Calculated properties

DFT-PBEsol predicts that TiRh₂Mn (space group Fm-3m, cubic) has a total magnetic moment per atom of 1.20 μ_B/atom.

r²SCAN+rVV10 predicts that TiNiGe (space group P-6m2) (on the lattice of TiIrGe) (remark: doubtful) has a total magnetic moment per atom of 0.03 μ_B/atom.